Relaxed structures from a DFT study of Cu on In's site at the In core of the Lomer edge dislocation in InP (F-43m)

They can include metastable forms and reference structures, such as a clean host or a free molecule. Learned potentials proposed many of the starting structures, and made any amorphous part.

The defect in the dipole's cell (CuIn279P280), relaxed in r2SCAN:
560
Lattice="20.6708 -20.9767 -2.0937 20.6722 20.9767 2.0832 0 0 16.707" pbc="T T T"
P 11.032 -5.415 -0.149
In 20.709 -18.77 -0.007
P 22.867 -17.267 -0.01
P 18.733 -17.218 -0.007
In 21.253 -12.773 -0.006
In 25.389 -12.798 -0.007
In 17.199 -12.649 -0.004
In 13.13 -12.458 -0.002
P 23.337 -11.259 -0.007
P 27.548 -11.342 -0.008
P 19.272 -11.202 -0.006
P 11.022 -11.11 0
P 15.224 -11.101 -0.005
In 9.046 -6.907 -0.003
In 13.008 -6.915 0.004
In 17.13 -6.816 -0.018
In 21.16 -6.731 -0.011
In 25.334 -6.73 -0.009
In 29.575 -6.647 -0.008
In 33.813 -6.648 -0.009
P 7.012 -5.427 -0.018
P 15.037 -5.429 -0.016
P 19.075 -5.219 -0.012
P 23.205 -5.223 -0.009
P 27.4 -5.176 -0.008
P 35.988 -5.176 -0.009
P 31.694 -5.062 -0.007
In 1.587 -0.772 0
In 5.747 -0.847 0.007
In 16.298 -0.847 0.005
In 20.458 -0.771 -0.004
In 24.673 -0.741 -0.007
In 28.963 -0.653 -0.008
In 34.425 -0.653 -0.01
In 38.714 -0.741 -0.01
In 9.669 -1.179 0.057
In 12.377 -1.177 0.066
In 11.025 -4.154 2.018
P 20.237 -20.213 2.083
In 23.124 -15.788 2.08
In 19.002 -15.748 2.082
P 21.11 -14.254 2.081
P 25.278 -14.311 2.079
P 17.116 -14.086 2.084
In 23.347 -9.754 2.079
In 27.54 -9.791 2.08
In 11.022 -9.713 2.095
In 15.202 -9.692 2.081
In 19.274 -9.747 2.078
P 8.944 -8.32 2.083
P 13.105 -8.327 2.088
P 25.439 -8.252 2.079
P 17.249 -8.243 2.072
P 21.294 -8.214 2.078
P 29.617 -8.203 2.08
In 7.079 -4.024 2.082
In 14.969 -4.024 2.082
In 18.882 -3.766 2.085
In 23.002 -3.741 2.083
In 27.254 -3.663 2.082
In 36.134 -3.664 2.08
In 31.694 -3.511 2.08
P 9.081 -2.583 2.094
P 12.967 -2.581 2.101
P 5.27 -2.283 2.089
P 16.776 -2.281 2.087
P 20.868 -2.224 2.084
P 25.036 -2.212 2.082
P 38.351 -2.212 2.078
P 29.361 -2.121 2.081
P 34.027 -2.121 2.079
In 8.514 2.01 2.089
In 13.531 2.01 2.09
In 4.221 2.174 2.085
In 17.824 2.175 2.082
In 22.007 2.207 2.081
In 26.101 2.242 2.081
In 37.288 2.243 2.078
In 29.918 2.751 2.08
In 33.47 2.752 2.08
P 11.022 3.217 2.086
P 6.464 3.611 2.083
P 15.581 3.611 2.083
P 19.849 3.71 2.08
P 23.983 3.759 2.081
P 27.809 4.061 2.08
P 35.58 4.061 2.079
P 31.694 4.465 2.08
In 8.942 8.018 2.087
In 13.103 8.018 2.086
In 17.327 8.178 2.085
In 21.463 8.203 2.082
In 25.518 8.327 2.081
In 29.587 8.518 2.082
P 11.023 9.613 2.086
P 15.168 9.634 2.084
P 19.379 9.717 2.083
P 23.444 9.774 2.081
P 27.493 9.876 2.081
In 17.384 14.247 2.083
In 21.558 14.246 2.078
In 25.591 14.162 2.066
P 19.513 15.754 2.081
P 23.644 15.757 2.075
In 20.706 -18.766 4.172
P 22.862 -17.26 4.171
P 18.73 -17.214 4.172
In 21.255 -12.773 4.169
In 25.39 -12.801 4.168
In 17.201 -12.648 4.172
In 13.134 -12.459 4.175
P 23.339 -11.26 4.167
P 27.549 -11.343 4.168
P 19.275 -11.2 4.167
P 11.022 -11.115 4.182
P 15.227 -11.098 4.171
In 8.969 -6.916 4.171
In 13.077 -6.916 4.173
In 17.177 -6.836 4.172
In 21.189 -6.742 4.171
In 25.349 -6.735 4.17
In 29.58 -6.649 4.169
In 33.808 -6.649 4.168
P 11.023 -5.513 4.155
P 6.942 -5.439 4.172
P 15.103 -5.438 4.172
P 19.115 -5.23 4.172
P 23.228 -5.227 4.171
P 27.41 -5.177 4.169
P 35.978 -5.177 4.168
P 31.694 -5.061 4.168
In 9.656 -1.229 4.176
In 12.39 -1.228 4.183
In 1.576 -0.77 4.177
In 5.734 -0.849 4.177
In 16.31 -0.849 4.175
In 20.468 -0.77 4.172
In 24.68 -0.74 4.17
In 28.965 -0.652 4.169
In 34.423 -0.652 4.168
In 38.708 -0.74 4.167
P 7.942 0.619 4.174
P 14.103 0.62 4.175
P 3.761 0.734 4.176
P 18.283 0.734 4.173
P 22.479 0.763 4.171
P 26.696 0.82 4.17
P 36.692 0.821 4.167
P 30.578 1.369 4.169
P 32.811 1.37 4.169
In 11.022 4.812 4.175
In 6.654 5.105 4.174
In 15.391 5.105 4.173
In 19.593 5.189 4.17
In 23.715 5.228 4.17
In 27.696 5.497 4.169
In 35.692 5.497 4.168
In 31.694 5.819 4.17
P 8.919 6.45 4.173
P 13.126 6.449 4.173
P 17.437 6.665 4.171
P 21.607 6.723 4.169
P 25.6 6.89 4.169
P 29.588 7.125 4.17
P 33.801 7.125 4.169
In 11.023 11.176 4.174
In 15.177 11.185 4.172
In 19.37 11.222 4.17
In 23.444 11.23 4.164
In 27.519 11.289 4.164
P 17.279 12.724 4.17
P 25.47 12.735 4.156
P 13.099 12.774 4.173
P 21.423 12.763 4.166
In 19.715 17.236 4.173
In 23.836 17.211 4.173
P 21.849 18.752 4.171
P 20.237 -20.213 6.26
In 23.122 -15.785 6.261
In 19.002 -15.746 6.262
P 25.278 -14.308 6.259
P 21.108 -14.248 6.261
P 17.116 -14.083 6.263
In 19.287 -9.758 6.26
In 23.355 -9.759 6.258
In 27.543 -9.794 6.257
In 11.022 -9.698 6.262
In 15.208 -9.694 6.262
P 8.929 -8.321 6.261
P 13.114 -8.321 6.263
P 17.265 -8.257 6.262
P 25.445 -8.255 6.258
P 21.305 -8.221 6.259
P 29.619 -8.204 6.257
In 11.022 -4.127 6.262
In 7.068 -4.024 6.262
In 14.976 -4.024 6.263
In 18.889 -3.767 6.26
In 23.008 -3.742 6.259
In 27.257 -3.664 6.258
In 36.13 -3.664 6.256
In 31.694 -3.511 6.257
P 9.069 -2.577 6.26
P 12.974 -2.578 6.266
P 5.262 -2.282 6.263
P 16.782 -2.281 6.262
P 20.874 -2.224 6.26
P 25.04 -2.211 6.259
P 38.347 -2.211 6.255
P 29.362 -2.12 6.258
P 34.026 -2.12 6.256
In 8.508 2.011 6.262
In 13.536 2.011 6.263
In 4.215 2.181 6.264
In 17.83 2.181 6.261
In 22.01 2.21 6.26
In 26.101 2.243 6.259
In 37.287 2.243 6.255
In 29.918 2.752 6.258
In 33.47 2.752 6.258
P 11.022 3.216 6.263
P 6.46 3.614 6.263
P 15.584 3.614 6.263
P 19.854 3.716 6.261
P 23.986 3.762 6.26
P 27.809 4.062 6.258
P 35.579 4.062 6.257
P 31.694 4.465 6.258
In 8.942 8.017 6.262
In 13.104 8.017 6.261
In 17.326 8.175 6.26
In 21.462 8.203 6.257
In 25.517 8.33 6.256
In 29.582 8.518 6.259
P 11.023 9.612 6.262
P 15.167 9.633 6.26
P 19.377 9.716 6.258
P 23.442 9.777 6.253
P 27.491 9.881 6.254
In 25.54 14.141 6.256
In 17.368 14.241 6.261
In 21.527 14.235 6.26
P 19.489 15.749 6.26
P 23.602 15.746 6.259
In 20.709 -18.769 8.35
P 18.733 -17.217 8.35
In 25.389 -12.798 8.347
In 13.134 -12.458 8.349
P 23.338 -11.258 8.35
P 27.549 -11.342 8.347
P 11.022 -11.114 8.343
In 21.189 -6.742 8.348
In 25.348 -6.735 8.346
In 29.579 -6.649 8.346
In 33.808 -6.65 8.345
P 19.114 -5.23 8.349
P 23.227 -5.228 8.348
P 27.409 -5.177 8.346
P 35.977 -5.177 8.345
P 31.694 -5.062 8.345
In 9.655 -1.228 8.343
In 12.389 -1.23 8.349
In 16.31 -0.849 8.349
In 20.468 -0.77 8.348
In 24.679 -0.74 8.348
In 28.965 -0.652 8.347
In 34.423 -0.652 8.345
In 38.708 -0.74 8.344
P 18.283 0.734 8.349
P 22.478 0.763 8.348
P 26.696 0.82 8.348
P 36.692 0.821 8.344
P 30.578 1.369 8.346
P 32.811 1.369 8.346
In 11.022 4.813 8.349
In 23.714 5.231 8.349
In 27.694 5.496 8.347
In 35.694 5.497 8.346
In 31.694 5.821 8.346
P 21.607 6.728 8.349
P 25.6 6.894 8.346
P 29.585 7.123 8.347
P 33.803 7.123 8.345
In 15.173 11.183 8.35
In 19.361 11.217 8.349
In 23.429 11.218 8.346
In 27.508 11.283 8.345
P 17.271 12.721 8.349
P 25.451 12.72 8.346
P 21.411 12.756 8.348
In 19.709 17.235 8.349
In 23.827 17.209 8.348
P 21.842 18.753 8.348
P 22.866 -17.265 8.35
In 21.253 -12.77 8.351
In 17.199 -12.645 8.352
P 19.273 -11.197 8.355
P 15.225 -11.095 8.354
In 8.967 -6.916 8.351
In 13.075 -6.915 8.353
In 17.176 -6.836 8.351
P 11.021 -5.513 8.369
P 6.941 -5.439 8.352
P 15.101 -5.438 8.353
In 1.576 -0.77 8.353
In 5.734 -0.849 8.35
P 7.941 0.62 8.35
P 14.101 0.619 8.351
P 3.761 0.734 8.353
In 6.653 5.107 8.351
In 15.392 5.106 8.351
In 19.594 5.192 8.351
P 8.918 6.451 8.351
P 13.126 6.451 8.351
P 17.437 6.667 8.351
In 11.023 11.174 8.35
P 13.097 12.773 8.35
P 20.244 -20.219 10.44
In 23.123 -15.784 10.436
In 19.001 -15.746 10.437
P 21.109 -14.251 10.437
P 25.278 -14.307 10.435
P 17.115 -14.085 10.438
In 23.346 -9.753 10.439
In 27.539 -9.79 10.436
In 11.022 -9.713 10.429
In 15.198 -9.687 10.444
In 19.272 -9.745 10.445
P 8.94 -8.326 10.437
P 13.101 -8.321 10.441
P 25.438 -8.252 10.438
P 21.293 -8.213 10.442
P 29.617 -8.202 10.435
In 7.076 -4.024 10.442
In 14.965 -4.024 10.444
In 18.88 -3.766 10.435
In 23.001 -3.741 10.435
In 27.254 -3.664 10.434
In 36.133 -3.664 10.433
In 31.694 -3.511 10.434
P 9.076 -2.581 10.424
P 12.962 -2.583 10.431
P 5.268 -2.282 10.438
P 16.773 -2.282 10.437
P 20.867 -2.225 10.437
P 25.036 -2.212 10.436
P 38.351 -2.212 10.432
P 29.36 -2.121 10.435
P 34.027 -2.121 10.434
In 8.513 2.012 10.435
In 13.531 2.009 10.436
In 4.22 2.176 10.442
In 17.824 2.176 10.439
In 22.007 2.208 10.438
In 26.099 2.242 10.437
In 37.288 2.242 10.433
In 29.918 2.751 10.434
In 33.47 2.751 10.434
P 11.022 3.218 10.439
P 6.463 3.613 10.441
P 15.58 3.611 10.442
P 19.849 3.711 10.44
P 23.983 3.76 10.437
P 27.808 4.06 10.435
P 35.58 4.061 10.434
P 31.694 4.464 10.434
In 8.942 8.019 10.439
In 13.103 8.018 10.438
In 17.326 8.179 10.439
In 21.463 8.206 10.439
In 25.516 8.33 10.436
In 29.582 8.519 10.433
P 11.022 9.614 10.44
P 15.167 9.634 10.439
P 19.377 9.718 10.44
P 23.443 9.778 10.441
P 27.49 9.88 10.437
In 25.539 14.14 10.435
In 17.368 14.241 10.438
In 21.526 14.235 10.437
P 19.488 15.749 10.437
P 23.601 15.746 10.436
P 17.247 -8.241 10.452
In 11.018 -4.155 10.507
In 20.709 -18.767 12.525
P 22.866 -17.262 12.524
P 18.732 -17.216 12.525
In 21.253 -12.772 12.526
In 25.389 -12.798 12.524
In 17.199 -12.649 12.527
In 13.13 -12.458 12.526
P 23.337 -11.259 12.525
P 27.548 -11.342 12.524
P 19.272 -11.202 12.527
P 11.022 -11.109 12.524
P 15.224 -11.101 12.527
In 9.038 -6.914 12.521
In 12.998 -6.907 12.527
In 17.125 -6.814 12.543
In 21.158 -6.73 12.531
In 25.333 -6.73 12.526
In 29.574 -6.647 12.524
In 33.813 -6.648 12.523
P 7.008 -5.429 12.54
P 15.032 -5.427 12.544
P 19.072 -5.219 12.533
P 23.203 -5.223 12.527
P 27.399 -5.176 12.524
P 35.987 -5.176 12.522
P 31.693 -5.062 12.522
In 9.663 -1.176 12.46
In 12.372 -1.179 12.468
In 1.586 -0.771 12.529
In 5.745 -0.846 12.519
In 16.297 -0.847 12.518
In 20.458 -0.771 12.524
In 24.673 -0.741 12.525
In 28.963 -0.653 12.524
In 34.425 -0.653 12.523
In 38.714 -0.741 12.521
P 7.928 0.632 12.535
P 14.112 0.627 12.537
P 3.769 0.727 12.536
P 18.274 0.727 12.532
P 22.471 0.758 12.528
P 26.691 0.817 12.525
P 36.696 0.817 12.522
P 30.577 1.367 12.523
P 32.811 1.368 12.522
In 11.022 4.817 12.525
In 6.653 5.111 12.526
In 15.391 5.111 12.525
In 19.592 5.192 12.526
In 23.715 5.23 12.525
In 27.696 5.498 12.523
In 35.692 5.498 12.522
In 31.694 5.82 12.521
P 8.919 6.453 12.528
P 13.125 6.452 12.527
P 17.438 6.669 12.527
P 21.607 6.725 12.526
P 25.6 6.891 12.523
P 29.587 7.125 12.521
P 33.8 7.125 12.52
In 11.022 11.177 12.528
In 15.176 11.186 12.528
In 19.369 11.223 12.529
In 23.443 11.23 12.53
In 27.515 11.286 12.527
P 17.278 12.724 12.529
P 25.468 12.735 12.536
P 13.099 12.774 12.528
P 21.422 12.763 12.531
In 19.714 17.236 12.524
In 23.834 17.21 12.523
P 21.848 18.752 12.524
P 11.014 -5.415 12.674
P 20.245 -20.219 14.61
In 23.123 -15.784 14.613
In 19.001 -15.747 14.613
P 21.108 -14.252 14.613
P 25.277 -14.308 14.612
P 17.115 -14.086 14.614
In 19.274 -9.752 14.615
In 23.346 -9.754 14.612
In 27.539 -9.79 14.612
In 11.023 -9.707 14.616
In 15.192 -9.693 14.615
P 8.941 -8.32 14.615
P 13.104 -8.32 14.617
P 17.247 -8.253 14.615
P 25.437 -8.252 14.612
P 21.292 -8.215 14.613
P 29.617 -8.203 14.611
Cu 11.018 -4.255 14.616
In 7.377 -4.021 14.613
In 14.664 -4.02 14.619
In 18.742 -3.757 14.614
In 22.944 -3.736 14.613
In 27.234 -3.663 14.612
In 36.154 -3.663 14.61
In 31.694 -3.514 14.611
P 9.497 -2.599 14.609
P 12.542 -2.601 14.624
P 5.489 -2.312 14.617
P 16.554 -2.312 14.615
P 20.77 -2.24 14.613
P 24.998 -2.219 14.613
P 38.389 -2.219 14.609
P 29.35 -2.125 14.611
P 34.038 -2.125 14.61
In 8.513 2.026 14.616
In 13.531 2.025 14.616
In 4.221 2.182 14.618
In 17.824 2.182 14.614
In 22.006 2.21 14.613
In 26.1 2.243 14.612
In 37.288 2.244 14.609
In 29.918 2.752 14.61
In 33.47 2.752 14.61
P 11.022 3.222 14.616
P 6.462 3.62 14.617
P 15.582 3.619 14.616
P 19.85 3.714 14.614
P 23.983 3.76 14.613
P 27.809 4.061 14.611
P 35.579 4.062 14.61
P 31.694 4.465 14.61
In 8.942 8.019 14.617
In 13.103 8.019 14.616
In 17.326 8.178 14.615
In 21.463 8.204 14.614
In 25.517 8.328 14.612
In 29.586 8.518 14.61
P 11.023 9.614 14.617
P 15.167 9.635 14.616
P 19.379 9.717 14.616
P 23.444 9.775 14.614
P 27.492 9.876 14.613
In 17.383 14.246 14.617
In 21.556 14.245 14.619
In 25.587 14.161 14.626
P 19.512 15.754 14.617
P 23.641 15.757 14.62
P 7.931 0.628 16.696
P 14.115 0.63 16.696
P 3.769 0.726 16.699
P 18.275 0.727 16.696
P 22.471 0.758 16.698
P 26.692 0.817 16.699
P 36.696 0.818 16.696
P 30.577 1.368 16.699
P 32.811 1.368 16.698
In 11.022 4.816 16.708
In 6.653 5.111 16.707
In 15.391 5.11 16.706
In 19.593 5.192 16.702
In 23.715 5.229 16.701
In 27.697 5.498 16.699
In 35.691 5.498 16.698
In 31.694 5.819 16.699
P 8.919 6.452 16.705
P 13.126 6.452 16.705
P 17.438 6.668 16.704
P 21.608 6.725 16.702
P 25.601 6.89 16.7
P 29.588 7.126 16.699
P 33.8 7.126 16.699
In 11.023 11.177 16.705
In 15.178 11.186 16.704
In 19.37 11.222 16.703
In 23.442 11.225 16.701
In 27.524 11.284 16.7
P 17.28 12.724 16.703
P 25.47 12.723 16.7
P 13.1 12.774 16.704
P 21.424 12.761 16.702
In 19.772 17.241 16.702
In 23.973 17.219 16.701
P 21.945 18.737 16.701
